Computed values

formula; space group; theory; formation energy from the elements [eV per atom]; lab value
ordered Mg1.5Zn2.5Ga; C2/c; r2SCAN meta-GGA; -0.02; -
Ga3IrLa4; Pmm2; r2SCAN meta-GGA; -0.70; -
Sc4PSe3; I4/mmm; r2SCAN meta-GGA; -1.83; -
Sn2ScLa3; Immm; r2SCAN meta-GGA; -0.72; -
PtNi5Te12; C2/m; r2SCAN+rVV10; -0.26; -
Ca4SiI4; C2/m; r2SCAN+rVV10; -1.44; -
Zr8C3Sb2N3; P-3m1; r2SCAN meta-GGA; -1.25; -
YCoSn; Pnma; r2SCAN meta-GGA; -0.50; -
Y4Ag2In5; P2/m; r2SCAN meta-GGA; -0.49; -
Os2DySi2; I4/mmm; r2SCAN meta-GGA; -0.80; -
Fe2Ni; C2/m; r2SCAN meta-GGA; -0.04; -
KTlBa2F8; P2/m; r2SCAN meta-GGA; -3.26; -
InZn5La12; Immm; r2SCAN meta-GGA; -0.24; -
La2AsH3; C2/m; r2SCAN meta-GGA; -1.03; -
IrGdRb2O6; Fm-3m; r2SCAN meta-GGA; -1.83; -
CuSeO3; P-1; r2SCAN meta-GGA; -0.79; CuSeO3 (phase not stated): formation enthalpy -386.9 kJ/mol (single crystal, 298.15 K, solution calorimetry)